Computed values

| formula | space group | system | theory | result |
|---|---|---|---|---|
| Cr2CN | P-6m2 | uniaxial strain ∥ [0001]: -4.5% | LDA | density of states within about 0.2 eV of the Fermi level 0.471 states/eV per atom |
| In2Ga2Al3P7 | I-4m2 | uniaxial strain ∥ [001]: -3% | LDA | computed smallest direct gap 1.342 eV |
| Sc4In3N7 | R3m | - | PBE | mean electron effective mass 0.52 m_e |
| B3P2As | I-4m2 | uniaxial strain ∥ [100]: +0.5% | r2SCAN | computed smallest direct gap 1.234 eV |
| ordered In0.4Ga0.2Al0.4As | Imm2 | - | mBJ | computed smallest direct gap 1.440 eV |
| FeHg13 | C2/m | - | PBEsol | density of states within about 0.4 eV of the Fermi level 0.423 states/eV per atom; spin polarisation near the Fermi level -36.23 %; largest spin moment on one atom 2.662 μB |
| InAuO | Cmme | under 6 GPa | PBE | longest distance from In to its first shell of neighbours 2.297 Å; change in volume -13.34 % |
| Y2HfTiO7 | C2/m | C2/m chemical order, 0% hetero-pairs | PBE | density 4.948 g/cm³; mean distance to the nearest neighbour 1.959 Å; lattice constant a 11.67 Å; lattice constant b 9.514 Å; lattice constant c 6.853 Å; β of the conventional cell 114.4 ° |
| ordered PbZr0.5Ti0.5O3 | Amm2 | - | SevenNet-0 (machine-learned potential) | volume 14.5 Å³/atom |
| Sn2Si4C5Ge | P3m1 | - | rev-vdW-DF2 | volume 13.9 Å³/atom |
| VWCO | P3m1 | - | PBEsol | computed band gap 0.00 eV |
| ZrS2 | - | sheet, +1.5% biaxial strain in its plane | LDA | electron affinity 5.46 eV |